Relaxed structures from a DFT study of the reaction C2H5* → C2H5(g) (desorption of a radical) at a surface In atom on otherwise clean InSb(110)

They can include metastable forms and reference structures, such as a clean host or a free molecule. Learned potentials proposed many of the starting structures, and made any amorphous part.

A slab (C2H17In30Sb30, net moment 1 μB), relaxed in r2SCAN+rVV10 with the first 24 atoms held:
79
Lattice="13.8336 0 0 0 13.0424 0 0 0 27.5" pbc="T T F"
H 0 1.01 6
H 4.611 1.01 6
H 9.222 1.01 6
H 2.306 3.898 6.024
H 6.917 3.898 6.024
H 11.528 3.898 6.024
H 0 7.532 6
H 4.611 7.532 6
H 9.222 7.532 6
H 2.306 10.419 6.024
H 6.917 10.419 6.024
H 11.528 10.419 6.024
In 0 0 7.429
In 4.611 0 7.429
In 9.222 0 7.429
Sb 2.306 4.891 7.429
Sb 6.917 4.891 7.429
Sb 11.528 4.891 7.429
In 0 6.521 7.429
In 4.611 6.521 7.429
In 9.222 6.521 7.429
Sb 2.306 11.412 7.429
Sb 6.917 11.412 7.429
Sb 11.528 11.412 7.429
In 6.92 3.148 9.662
In 2.308 3.163 9.684
In 11.526 3.164 9.688
In 2.307 9.683 9.681
In 6.907 9.689 9.689
In 11.532 9.689 9.686
Sb 0.001 1.535 9.756
Sb 4.61 1.526 9.763
Sb 9.225 1.522 9.765
Sb 4.61 8.049 9.766
Sb -0.001 8.053 9.762
Sb 9.221 8.064 9.752
Sb 2.3 4.762 12.025
Sb 6.914 4.777 11.976
Sb 11.529 4.763 12.036
In 0 6.409 12.039
In 4.598 6.398 12.041
In 9.227 6.406 12.016
Sb 2.297 11.276 12.029
Sb 11.535 11.292 12.029
In 0.002 12.939 12.034
In 4.602 12.917 12.036
In 9.213 12.914 12.04
Sb 6.908 11.269 12.05
Sb 0.035 1.571 14.311
Sb 4.579 1.551 14.321
Sb 9.22 1.554 14.323
In 6.894 3.168 14.321
Sb 0.017 8.056 14.339
Sb 9.228 8.116 14.274
In 11.54 3.18 14.411
Sb 4.607 7.977 14.359
In 2.348 9.694 14.404
In 6.853 9.691 14.438
In 11.56 9.726 14.41
In 2.321 3.274 14.451
In 0.002 5.908 16.142
In 9.366 5.983 16.066
In 0.004 12.45 16.078
In 4.605 12.435 16.104
In 9.222 12.431 16.091
Sb 6.784 4.986 16.476
In 4.259 6.507 16.776
Sb 11.538 4.503 16.944
Sb 2.297 11.056 16.907
Sb 6.916 11.07 16.928
Sb 11.537 11.071 16.915
Sb 2.268 4.514 16.979
H 5.485 8.325 18.378
C 4.592 7.724 18.565
H 3.743 8.412 18.625
H 5.574 6.196 19.766
C 4.724 6.88 19.825
H 3.833 6.274 20.003
H 4.873 7.505 20.712
